Calculated properties

Crystal	Symmetry	System	Method	Remark	Result
wurtzite aluminium nitride	-	N–N defect pair (N_{i}–N_{i}), charge -1, C1 symmetry, local vibrational mode: the highest of 3 found about its light atoms, mainly a stretch of N-N	DFT (r2SCAN)	the defect has a further local mode, which wasn't calculated	harmonic wavenumber 1264 cm^-1; harmonic frequency with ¹⁵N substituted for ¹⁴N at both N atoms of the defect 1222 cm^-1
β-Si3N4(0001) with NH2 and NH coverages of 6.0 and 6.0 nm⁻²	-	band of the scissor of NH2 bonded to Hf and Si (mixed with the scissor of NH2 bonded to Hf; 3 modes per cell) at the reacting site after the step N-HfCl2(NH2)* + NH3 → N-HfCl(NH2)2* + HCl (earlier: HfCl4 binds at N-H and loses Cl as HCl, then NH3 replaces the grafted group's Cl with NH2, releasing HCl), lateral cell size 1.5 nm²	DFT-PBEsol	such values missed their lab check in r2SCAN+rVV10; the product may have lower forms	intensity-weighted ⟨ν̃_harm⟩ 1499 cm^-1
bare Cu(111) surface	-	band of the antisymmetric N-C stretch of CH3 bonded to N (mixed with the rock of CH3 bonded to N; the lower in wavenumber of 2 such; one mode per cell) at the reacting site after the step SiMe3(NMe2) → SiMe3* + NMe2*, lateral cell size 0.9 nm²	DFT-PBEsol	such values missed their lab check in r2SCAN+rVV10; the product may have lower forms	harmonic wavenumber 1012 cm^-1
wurtzite gallium(III) nitride	#186	N–Sc defect pair (N_{i}–Sc_{Ga}), charge +1, Cs symmetry, local vibrational mode: the 2nd highest of 2, in a phonon gap	PBEsol at r²SCAN's lattice	its lab check passed, but had no case like this	harmonic wavenumber 379 cm^-1
low-cristobalite SiO2(101) (single-silanol coverage: 4.9 nm⁻²)	-	band of the O-H stretch of OH bonded to Zr (one mode per cell) at the reacting site after the step Zr-O-H* + HfCl4 → Zr-O-HfCl3* + HCl (earlier: ZrCl4 binds at O-H and loses Cl as HCl, then H2O replaces the grafted group's Cl with OH, releasing HCl (three times)), lateral cell size 1.6 nm²	DFT-PBEsol	such values missed their lab check in r2SCAN+rVV10; the product may have lower forms	harmonic wavenumber 3738 cm^-1
otherwise adsorbate-free Si(001)(2×1)	-	band of the Si-Cl stretch of Cl bonded to Si (one mode per cell) at the reacting site before the step Cl* + H* → HCl(g) (at neighbouring atoms of two dimers in one row (Si-Cl and C-H)), lateral cell size 2.4 nm²	DFT-PBEsol	-	harmonic wavenumber 494 cm^-1
bare Al(111) surface	-	band of the bend of CH bonded to two C (mixed with the C-C stretch of CH bonded to two C; bend of CH bonded to two C and Ru; the highest in wavenumber of 6 such; one mode per cell) at the reacting site after the step RuCp2 → Ru(C5H5)* + C5H5*, lateral cell size 1.1 nm²	r²SCAN+rVV10	such values missed their lab check in r2SCAN+rVV10; the product may have lower forms	harmonic wavenumber 1435 cm^-1; harmonic vibrational frequency upon H-to-D isotopic substitution 1305 cm^-1
ferroelectric orthorhombic hafnium dioxide	-	Si–Si defect pair (Si_{Hf}–Si_{Hf}), charge -2, C1 symmetry, local vibrational mode: the 3rd highest of 7	HSE06 at r²SCAN's lattice	its lab check passed, but had no case like this	harmonic wavenumber 892 cm^-1
a-InGaZnO4 surface at a coverage of 6.9 OH/nm²	-	band of the rock of CH3 bonded to Sn (the lower in wavenumber of 2 such; 3 modes per cell) at the reacting site before the step O-SnMe3* + H2O → O-SnMe2(OH)* + CH4 (earlier: SnMe4 binds at O-H and loses Me as CH4), lateral cell size 1.2 nm²	rev-vdW-DF2	such values missed their lab check in r2SCAN+rVV10; one small patch, and a learned potential made the glass	intensity-weighted ⟨ν̃_harm⟩ 704 cm^-1
bare Mo(110) surface	-	band of the symmetric C-H stretch of CH3 bonded to In (one mode per cell) at the reacting site after the step InMe3 → InMe2* + Me*, lateral cell size 1.1 nm²	rev-vdW-DF2	such values missed their lab check in r2SCAN+rVV10; the product may have lower forms	harmonic wavenumber 2951 cm^-1
Ru(0001), with a quarter layer of O in hcp hollows (2×2)	-	band of the in-plane vibration of H bonded to three Ru (the lower in wavenumber of 2 such; one mode per cell) at the reacting site after the step MeOH → OMe* + H* (MeOH dissociates at a bond to H), 1.0 nm² cell	rev-vdW-DF2	such values missed their lab check in r2SCAN+rVV10; the product may have lower forms	harmonic wavenumber 687 cm^-1
α-Al2O3(0001) (hydroxylated, bridging OH: 15.3 nm⁻²)	-	band of the bend of OH bonded to two Al (the highest in wavenumber of 3 such; one mode per cell) at the reacting site after the step O-H* + (O)2MoF4* → (O)3MoF3* + HF (earlier: MoF6 binds at O-H and loses F as HF, then the grafted group loses F as HF to another O-H), lateral cell size 1.4 nm²	r²SCAN+rVV10	such values missed their lab check in r2SCAN+rVV10; the product may have lower forms	harmonic wavenumber 1057 cm^-1; harmonic vibrational frequency upon H-to-D isotopic substitution 802 cm^-1
bixbyite indium sesquioxide	-	Ga–C defect pair (Ga_{In}–C_{O}), charge +4, C1 symmetry, local vibrational mode: the 3rd highest of 3 found about its light atoms, mainly a stretch of Ga-C	RPBE at r²SCAN's lattice	its lab check passed, but had no case like this; the defect has a further local mode, which wasn't calculated	harmonic wavenumber 785 cm^-1
bare Ir(111) surface	-	band of the bend of IrH bonded to 9 Ir and Si (one mode per cell) at the reacting site after the step SiH2Cl* → SiH2* + Cl* (earlier: SiH2Cl2 dissociates at its bond to Cl), lateral cell size 1.0 nm²	r²SCAN+rVV10	such values missed their lab check in r2SCAN+rVV10; one H had left the Si atom beforehand, which the equation doesn't show; the product may have lower forms	harmonic wavenumber 379 cm^-1; harmonic vibrational frequency upon H-to-D isotopic substitution 268 cm^-1
4H-carborundum	#186	C–Mg defect pair (C_{i}–Mg_{Si}), 4H polytype, charge +1, Cs symmetry, local vibrational mode: the 5th highest of 8, mostly of atoms other than the defect's C and Mg, in a phonon gap	DFT (r2SCAN)	its lab check passed, but had no case like this	harmonic wavenumber 699 cm^-1; harmonic vibrational wavenumber after ¹²C → ¹³C isotopic substitution of the defect's C 698 cm^-1
wurtzite zinc(II) oxide	#186	Cu–Al defect pair (Cu_{Zn}–Al_{Zn}), charge +1, Cs symmetry, local vibrational mode: the 2nd highest of 7	RPBE at r²SCAN's lattice	its lab check passed, but had no case like this	harmonic wavenumber 692 cm^-1
2H-tungsten(IV) selenide	#194	O–N defect pair (O_{Se}–N_{Se}), 2H polytype, at the measured lattice, charge -1, C3v symmetry, local vibrational mode: the 2nd highest of 5, 2-fold degenerate	hybrid DFT (HSE06)	-	harmonic wavenumber 562 cm^-1
hexagonal lanthanum(III) oxide	#164	Y–Al defect pair (Y_{La}–Al_{La}), charge 0, C1 but nearly Cs symmetry, local vibrational mode: the highest of 4, mainly a stretch of O-Al	HSE06 at r²SCAN's lattice	its lab check passed, but had no case like this	harmonic wavenumber 694 cm^-1
periclase (magnesia)	-	Na–B defect pair (Na_{Mg}–B_{Mg}), charge -1, Cs symmetry, local vibrational mode: the highest of 3	RPBE at r²SCAN's lattice	its lab check passed, but had no case like this	harmonic wavenumber 796 cm^-1
C (carbon)	#227	C–Ge defect pair (C_{i}–Ge_{C}), charge -2, Cs symmetry, local vibrational mode: the 2nd highest of 5 found about its light atoms	RPBE at r²SCAN's lattice	the defect has a further local mode, which wasn't calculated	harmonic wavenumber 1631 cm^-1
ZrSiO4	I41/amd	P on Si's site, charge +1, D2d symmetry, local vibrational mode: the only one	PBEsol at r²SCAN's lattice	its lab check passed, but had no case like this; may lie within the host's longitudinal optical band	harmonic wavenumber 1106 cm^-1
zinc-blende aluminium arsenide	-	H–C defect pair (H_{i}–C_{As}), charge -2, C2v symmetry, local vibrational mode: the 2nd highest of 14	HSE06 at r²SCAN's lattice	-	harmonic wavenumber for a supercell of 64 lattice sites with single-k-point sampling 1200 cm^-1
bare Co(0001) surface	-	band of the up-and-down vibration of H bonded to three Co (one mode per cell) at the reacting site after the step aniline → NHPh* + H* (aniline dissociates at a bond to H), lateral cell size 0.8 nm²	rev-vdW-DF2	such values missed their lab check in r2SCAN+rVV10; the product may have lower forms	harmonic wavenumber 1133 cm^-1